DFT results

monoclinic vanadium(III) oxide
functional: DFT (r2SCAN)
magnetic moment: 0.00 μB per atom

intermetallic Fe6NiGa (space group Fm-3m)
functional: DFT (r2SCAN)
magnetic moment: 2.10 μB per atom

Ba2LaBiO6 (space group I4/m)
functional: hybrid DFT (HSE06)
magnetic moment: 0.00 μB per atom

aluminium oxyfluoride (space group P3m1)
functional: r²SCAN+D4
magnetic moment: 0.00 μB per atom

ScHS (space group P-6m2)
functional: HSEsol
magnetic moment: 0.00 μB per atom

fluorite-type radium fluoride
functional: DFT (r2SCAN)
magnetic moment: 0.00 μB per atom

iron monoboride (space group Cmcm)
functional: DFT (PBE)
magnetic moment: 0.00 μB per atom
observed: FeB (FeB type, Pnma): saturation moment per atom 0.56 μB (bulk magnetic measurements)

intermetallic TiMnNi2Ga2 (space group P63/mmc)
functional: DFT (PBE)
magnetic moment: 0.35 μB per atom

InAlS3 (indium aluminum sulfide) (space group R3c)
functional: DFT (r2SCAN)
magnetic moment: 0.00 μB per atom

ferric vanadate (space group C2)
functional: r²SCAN+U
magnetic moment: 0.00 μB per atom

KCuHfS3 (potassium copper hafnium sulfide) (space group Cmcm)
functional: r²SCAN+rVV10
magnetic moment: 0.00 μB per atom

NbBS (space group R3m)
functional: r²SCAN+rVV10
magnetic moment: 0.00 μB per atom

cobalt monohydride (space group Fm-3m)
functional: DFT (PBE)
magnetic moment: 0.60 μB per atom

YCrN2 (yttrium chromium nitride) (space group R-3m)
functional: DFT (r2SCAN)
magnetic moment: 0.00 μB per atom

Ba2Lu2S5 (barium lutetium sulfide) (space group Cmc21)
functional: r²SCAN+rVV10
magnetic moment: 0.00 μB per atom

Cs2P3 (space group Fmmm)
functional: HSEsol
magnetic moment: 0.00 μB per atom

LiCaN (lithium calcium nitride) (space group F-43m)
functional: r²SCANh
magnetic moment: 0.00 μB per atom

LiFe4AlO8 (space group C2/m)
functional: DFT (r2SCAN)
magnetic moment: 0.00 μB per atom
observed: Li(Fe0.8Al0.2)5O8 (alloy): saturation moment per atom 0.0886 μB (absolute saturation, 0 K)

Ni7Cu3Te2 (nickel copper telluride) (space group P-4m2)
functional: DFT (PBE)
magnetic moment: 0.00 μB per atom

LaIrGe (lanthanum iridium germanide) (space group P213)
functional: DFT (r2SCAN)
magnetic moment: 0.00 μB per atom

Cs2BaCl4 (cesium barium chloride) (space group I-42d)
functional: DFT (PBE)
magnetic moment: 0.00 μB per atom

K2LiCuH6 (potassium lithium copper hydride) (space group Fm-3m)
functional: DFT (r2SCAN)
magnetic moment: 0.00 μB per atom

PaPtSi (protactinium platinum silicide) (space group P63/mmc)
functional: DFT (r2SCAN)
magnetic moment: 0.00 μB per atom

Tl3BiSe4 (thallium bismuth selenide) (space group I-43m)
functional: r²SCAN+rVV10
magnetic moment: 0.00 μB per atom